DFT results

Cmcm InBr(010) on Pnma GeS(100) was studied in r2SCAN+rVV10 with HSE06 band edges, where its E_v(film) - E_v(substrate) equals 0.737 eV and its E_c(film) - E_c(substrate) equals 0.355 eV. Within r2SCAN+rVV10, La(001) on LiYF4(112) (scheelite structure) is found to have an interface distance d_int of 2.11 Å.